Simulation summary

- amorphous InGaZnO4 (cooled at 270 K/ps), O atom (bonded to 3 In at 2.12 to 2.18 Å), defect-free, quenched sample 1: r2SCAN (remark: such values missed their lab check; a learned potential made the glass) ¹⁷O C_Q 4.05 MHz, η (EFG) 0.81
- amorphous In-Ga-Zn-O (In:Ga:Zn = 1:2:1), O atom (bonded to 1 In, 2 Ga and 1 Zn at 1.91 to 2.14 Å), defect-free, quenched sample 4: LAK on r²SCAN geometries (remark: such values missed their lab check; a learned potential made the glass) ¹⁷O C_Q -2.65 MHz